Meep, on r2SCAN+U with the gap of HSE06 predicts that Co10 O27 Sr12 (P1) has an extinction ratio of the wire grid at 365 nm of 2.6 dB and a wire grid polarizer transmission (365 nm) of 90 %.
Meep, on r2SCAN predicts that Co5 Fe1 Ga2 (P4/mmm) has an extinction ratio of the wire grid at 365 nm of 22.5 dB and a wire grid polarizer transmission (365 nm) of 65 %.
Meep, on PBEsol predicts that In (I4/mmm) (gap: HSE06, wavelength: 365, period: 100, width: 30, height: 150) has an extinction ratio of the wire grid at 365 nm of 25.7 dB and a wire grid polarizer transmission (365 nm) of 87 %.
Meep, on r2SCAN predicts that ScOs3B2 (P6/mmm) has an extinction ratio of the wire grid at 365 nm of 34.2 dB and a wire grid polarizer transmission (365 nm) of 65 %.
Meep, on r2SCAN gives cubic perovskite SrFeO3 an extinction ratio of the wire grid at 365 nm of 10.8 dB and a wire grid polarizer transmission (365 nm) of 54 %.
Meep, on r2SCAN predicts that Cu1 Sb2 Sm1 (P4/nmm) has an extinction ratio of the wire grid at 365 nm of 33.5 dB and a wire grid polarizer transmission (365 nm) of 66 %.
Meep, on r2SCAN with the gap of VASP's G0W0@r2SCAN predicts that 9R-BaMnO3 (gap: G0W0, wavelength: 365, period: 100, width: 30, height: 150) has an extinction ratio of the wire grid at 365 nm of 1.3 dB and a wire grid polarizer transmission (365 nm) of 95 %.
Meep, on r2SCAN predicts that rock-salt TiN (Fm-3m) has an extinction ratio of the wire grid at 365 nm of 10.8 dB and a wire grid polarizer transmission (365 nm) of 71 %.